First-principles data

DFT-r2SCAN predicts that the (N_O–F_O) defect complex in hexagonal La₂O₃ (P-3m1, No. 164) (charge 0, on the O site with 6 La at 2.73 Å and the O site with 4 La at 2.37 to 2.45 Å, atom: F with 6 La at 2.75 to 2.87 Å, 5 O at 3.03 to 3.08 Å and 1 N at 3.18 Å, part of the defect) has a ground-state partial charge on fluorine from Bader analysis of -0.86 e. DFT-HSE06 predicts that F on N's site next to Fe on Ga's site in wurtzite GaN (P63mc) (charge +2, spin 5/2, about Cs symmetry, nucleus: Ga with 4 N at 1.93 to 1.96 Å, 3.2 Å from the atom with the most spin, mean of 2 alike, the higher in isotropic coupling's size of 2 such) (remark: the isotropic part lacks core polarization) has an isotropic hf interaction constant a of ⁶⁹Ga of 7.22 MHz and an axial hyperfine coupling constant b of ⁶⁹Ga (with A∥ = a + 2b) of 1.33 MHz. HSE06 (partly with r2SCAN force constants) + T-matrix and Boltzmann transport gives a Mgᵢ center in diamond (C) (charge -2, no free-carrier scattering, 1e20 defects/cm³) (remark: the same calculation in r2SCAN missed its lab check on dopants that give free carriers; from a small supercell, whose images affect the defect strongly) a thermal conductivity (lattice part, 200 K) of 985 W/(m·K), a thermal conductivity (lattice part, 400 K) of 391 W/(m·K) and a thermal conductivity (lattice part, 600 K) of 329 W/(m·K). LAK on r2SCAN geometries gives an O atom (bonded to 3 Ga; 3.01 Å from the defect) at an O vacancy (charge 0; the missing O was bonded to 3 Ga; nearest metals Ga at 1.5 Å, Ga at 1.7 Å, Ga at 2.4 Å, Ga at 3.1 Å and Ga at 3.4 Å) in amorphous ternary oxide containing gallium and zinc in a mole ratio of 5 to 1 (remark: such values missed their lab check; a learned potential made the glass) an oxygen-17 quadrupolar coupling C_Q of 5.10 MHz. TASK on r2SCAN geometries gives bulk Si (Fd-3m) containing Mn_Si defects at a site fraction of 0.781% (3.9×10²⁰ cm⁻³) (periodic array of neutral dopants, at the undoped r2SCAN lattice, no spin-orbit coupling) (remark: not checked against measurements; its carriers are neither clearly free nor bound; the valence band edge is ill-defined) a ΔE_VBM (doped − undoped, lowest sublevel, maj. spin) of -0.184 eV, a spectral weight of the lowest level of the split valence band edge (majority spin) of 67 %, a doping-induced energy shift of the second-lowest VBM sublevel, majority spin of 0.606 eV and a majority-spin spectral weight of the second-lowest VBM sublevel of 31 %. DFT-r2SCAN predicts that interstitial H in amorphous In-Ga-Sn oxide (In:Ga:Sn = 4:1:1) (155-atom sample no. 2) (remark: a learned potential made the glass; not checked against measurements) has an arithmetic mean of the energies at all O sites, relative to the lowest-energy form found, at charge +1 of 0.89 eV and a root-mean-square deviation of the site energy from its mean over all O sites, q = +1 of 0.40 eV. DFT-r2SCAN predicts that Cu substituting for Ni at the coincidence interface of NiAl(110) with Ta-terminated WC-type TaN(0001) (one solute atom per 1.51 nm², matched at 13:20 surface cells, rotated by 16.1°, TaN strained by 1.5% and -0.6%) (remark: this method missed its lab check; an idealized interface, with no sites tried inside the TaN; the host has moments that may be an artifact; the conductor would break within itself first) has a Rice-Wang ΔW_sep per solute, solute retained on the cleaved TaN surface (< 0 embrittling) of 0.41 eV and a change in ideal work of separation per unit area on solute segregation, solute remaining on the TaN surface of 0.04 J/m². collision-limit rate theory on ωB97M-V//ωB97X-D3(BJ) gives the ligand-exchange pathway from WH₃Cl₂ + BH₃ to WH₄Cl + BH₂Cl in the gas phase (remark: not checked against measurements; no saddle was found, and the real rate may be far lower; the pair may be trapped as a complex; strong spin-orbit coupling is left out) a log10 of the upper-bound bimolecular rate constant in cm³/(molecule·s) at 100 °C (high-pressure limit) of -15.5, a log10 of the upper-bound bimolecular rate constant in cm³/(molecule·s) at 200 °C (high-pressure limit) of -14.0, a log10 of the upper-bound bimolecular rate constant in cm³/(molecule·s) at 300 °C (high-pressure limit) of -13.0 and a log10 of the upper-bound bimolecular rate constant in cm³/(molecule·s) at 400 °C (high-pressure limit) of -12.2. rev-vdW-DF2 gives the reaction Ru(CH2CHCHCH2)(PhEt)* + O* → Ru(cyclo[C(CHCH3)CHCHCHCHCH])(CH2CHCHCH2)* + OH* on Ru(0001) precovered with 7.5 O per nm² (1.59 nm² cell, PhEt: ethylbenzene) (remark: the barrier may be far too high, as the path may not begin at the reactant's lowest pose; the barrier may be too low, as DFT didn't follow the whole path) a length of the breaking C-H bond in the transition state of 1.39 Å, a d(H–O) at the transition state for the incipient bond of 1.24 Å, an absolute value of the transition-state imaginary frequency, frozen slab of 1254 1/cm, a net Bader charge on the adsorbate in the activated complex of -0.29 e and a zero-point energy correction to the forward activation energy of -0.08 eV. HSE06 on r2SCAN geometries predicts that an O atom (bonded to 1 In and 2 Ga; 3.71 Å from the defect) at an O vacancy holding one H (charge +1; as H on metal; the missing O was bonded to 1 In and 3 Ga; nearest metals Ga at 1.9 Å, Ga at 1.9 Å, Ga at 2.2 Å, In at 2.3 Å and Ga at 3.4 Å) in amorphous ternary oxide containing indium and gallium in a mole ratio of 1 to 2 (remark: such values missed their lab check; a learned potential made the glass) has an oxygen-17 quadrupolar coupling C_Q of 5.27 MHz. rev-vdW-DF2 predicts that the band of the Si-O stretch of O bonded to Hf and Si (mixed with the bend of OH bonded to Hf and Si; Hf-O stretch of O bonded to Hf and Si; one mode per cell) at the reacting site before the step O-HfCl(OH)2* + H2O → O-Hf(OH)3* + HCl (earlier: HfCl4 binds at O-H and loses Cl as HCl, then H2O replaces the grafted group's Cl with OH, releasing HCl (twice)) on hydroxylated α-cristobalite SiO₂(101) (single silanols, 4.9 OH/nm²) (1.6 nm² cell) has an average length of the stretching bonds of 1.628 Å. optB86b-vdW on r2SCAN geometries predicts that Ga diffusion via vacancies in VN (P-6m2, No. 187) (on V's site, paired with a vacancy of V) (remark: the same calculation in r2SCAN missed its lab check; a structure wasn't relaxed in its final electronic state) has an E_a for diffusion at constant c_v of 2.10 eV. r2SCAN + one-dimensional multiphonon theory with HSE06 coupling gives the (Hᵢ–Ga_As) defect complex in zinc-blende GaAs (net spin 1 μB at charge 0 and 0 μB at charge -1) (remark: from an extrapolated curve; other routes probably dominate; such values missed their lab check badly, and real capture can be far faster) a direct multiphonon hole capture cross-section at room temperature, charge state -1 of 5.8e-14 cm². LC-ωPBE-D3(BJ)/SMD//B3LYP-D4 gives the aqueous cleavage of the In-O bond of In(OH)2(H2O)-OGa(OH)2(H2O) (a cluster model of an oxide of In, Ga, Zn or Sn, such as IGZO or ITO) by HF with H3O⁺ (3 further explicit waters, etchant at 1 mol/L, its parts already together, a path on which the metal first binds the new group) (remark: this method missed its lab check; includes the metal's uptake of water; the metal may hold too few waters; forms with a further bridge, which can be much lower, were left out) a G_rel(TS2) at 25 °C (In–O bond rupture, isolated reactants = 0) of -71.2 kJ/mol. HSE06 on r2SCAN+rVV10 geometries gives Gd in place of Hf at the head-to-tail 90° domain wall on (011) in polar orthorhombic (Pca21) Hf0.5Zr0.5O2 (a twin that exchanges b and c, by the operation (a,c,b), cations ordered in planes that alternate along a, charge -1, defect at (0, 0, 0) of the non-polar parent's cell, one defect per 75 Å² of wall) (remark: not checked against measurements; the periodic cell distorts the wall's potential step; uncorrected for its images' field, which can attract the wall) a magnitude of the energy change of the defect from one domain to the other of 0.002 eV. harmonic transition-state theory on RPBE//rev-vdW-DF2 predicts that the SiH(a) → H(a) + Si(a) dissociation step on the Rh(100) facet (remark: the saddle is mainly another motion than the bond's breaking) has a log10 of the forward rate constant in s⁻¹ at 200 °C of 7.0, a log10 of the forward rate constant in s⁻¹ at 300 °C of 8.1, a log10 of the forward rate constant in s⁻¹ at 400 °C of 8.9 and a log10 of the reverse rate constant in s⁻¹ at 300 °C, per site at unit coverages of 6.8.